Calculated properties

When a surface Ru atom (bonded to 6 Al and 4 Ru, and to N of the adsorbate; 0.3 Å above the adsorbate-free surface's top heavy atom; one of 2 alike) beside intact adsorbed Ti(NMe2)4 on pristine RuAl(110) (adsorption density 1.00 nm⁻²) is calculated with RPBE ΔSCF on r2SCAN+rVV10 geometries (remark: its lab check passed, but had no case like this; its calibration, in a metal, may not carry over), the Ru 3d5/2 BE (vs. E_F, one-point calibration to experiment) is 279.01 eV. We ran r2SCAN ΔSCF on r2SCAN+rVV10 geometries on a surface Ru atom (bonded to H and 9 Ru, and to C of the adsorbate; level with the adsorbate-free surface's top heavy atom; one of 5 alike) beside intact adsorbed (2,4-dimethylpentadienyl)(ethylcyclopentadienyl)ruthenium on adsorbate-free Ru (0001) facet (adsorption density 0.99 nm⁻²) (remark: its lab check passed, but had no case like this; partly dissociated, with a bond stretched by over 18%) and found that its Ru 3d5/2 BE (vs. E_F, one-point calibration to experiment) is 279.76 eV, its XPS chemical shift of Ru 3d5/2 from the substrate component is -0.24 eV, its initial-state component of the Ru 3d5/2 binding energy shift with respect to the substrate line is -0.20 eV and its relaxation contribution to the Ru 3d5/2 chemical shift with respect to the substrate peak is -0.04 eV.